First-principles data

Hf$_3$Ti$_2$Se$_9$Te (P3m1), neutral titanium vacancy (next to 6 Se), 45-atom cell by r²SCAN+D3(BJ) => electronic density of states near the Fermi level (within about 0.4 eV) 0.211 states/eV per atom
Co5NiCu2 (Pmm2), neutral Ni vacancy, 32-atom cell by r²SCAN+rVV10 => electronic density of states near the Fermi level (within about 0.4 eV) 0.850 states/eV per atom, near-E$_F$ spin polarization -67.38 %, net spin magnetisation per cell 38.99 μB, maximum site-projected spin moment 1.973 μB
intermetallic ZrTa$_2$Ir$_9$ (P4/mmm), neutral interstitial hydrogen atom, 24-atom cell by BLYP => electronic density of states near the Fermi level (within about 0.4 eV) 0.423 states/eV per atom
intermetallic Sr$_3$ScIn$_{12}$ (P4/mmm), neutral strontium vacancy (site 1 of 2), 32-atom cell by DFT-HSE06 => electronic density of states near the Fermi level (within about 0.4 eV) 0.451 states/eV per atom
hafnium zirconium iridium antimonide Hf$_3$Zr$_3$IrSb$_2$ (P31m) by DFT-PBEsol => electronic density of states near the Fermi level (within about 0.4 eV) 0.733 states/eV per atom
Y2Pd3RhGe4 (C222) by HISS => electronic density of states near the Fermi level (within about 0.4 eV) 0.345 states/eV per atom
Mo₃ReS₄Se₄ (Pmm2), neutral point defect Hᵢ, 24-atom host supercell by HSE06+D3(BJ) => electronic density of states near the Fermi level (within about 0.4 eV) 0.311 states/eV per atom
TaMo3Se8 (Pm), As substituting for Se (site 7 of 8), 12.5% As by DFT-r2SCAN (remark: doubtful: the average over energy may be far from the value at the Fermi level itself, and can even change the other way) => electronic density of states near the Fermi level (within about 0.4 eV) 0.377 states/eV per atom